We ran Tersoff (force field) on SiGe (Iba2) and found that its highest zone-centre vibration of the computed cell is 456.4 cm⁻¹ and its energy of mixing from Si and Ge in the Ia-3 structure is 8.932 meV/atom.
When SrZrO3 (P6_3/mmc) is calculated with MACE-MPA-0 (machine-learned potential), the highest zone-centre vibration of the computed cell is 845.2 cm⁻¹.
We ran r²SCAN on BaZrAsPO8 (Cm) and found that its highest zone-centre vibration of the computed cell is 1146 cm⁻¹.
When Mg4TaNbN6 (C2) is calculated with PET-OMAD-S (machine-learned potential), the highest zone-centre vibration of the computed cell is 720.8 cm⁻¹.
We ran GGA-PBEsol on normal spinel Mg2TiO4 and found that its highest zone-centre vibration of the computed cell is 766.5 cm⁻¹.
We ran r²SCAN on In3BNP3 (Cm) and found that its highest zone-centre vibration of the computed cell is 846.3 cm⁻¹.
We ran PET-OMAD-S (machine-learned potential) on TaWMo4 (C2/m) and found that its highest zone-centre vibration of the computed cell is 263.6 cm⁻¹.
We ran r²SCAN on Hg2TeS (P-4m2) and found that its highest zone-centre vibration of the computed cell is 230.9 cm⁻¹ and its energy of mixing from HgTe and HgS in the F-43m structure is 31.54 meV/atom.
When InGaAl4P2Sb4 (Cm) is calculated with HSE, the highest zone-centre vibration of the computed cell is 430.4 cm⁻¹ and the energy of mixing from GaAl2PSb2 and InAl2PSb2 in the Imm2 structure is 1.134 meV/atom.
We ran SevenNet-l3i5 (machine-learned potential) on HfZn (Pm-3m) and found that its highest zone-centre vibration of the computed cell is 169.4 cm⁻¹.
We ran SevenNet-0 (machine-learned potential) on CuInTe2 (I-42d) and found that its highest zone-centre vibration of the computed cell is 156.2 cm⁻¹.
When Cd2MnICl5 (Cm) is calculated with r2SCAN+rVV10, the highest zone-centre vibration of the computed cell is 226.7 cm⁻¹, the largest spin moment on one atom is 4.556 μB and the energy of mixing from Cd2MnI6 and Cd2MnCl6 in the P-31m structure is 11.14 meV/atom.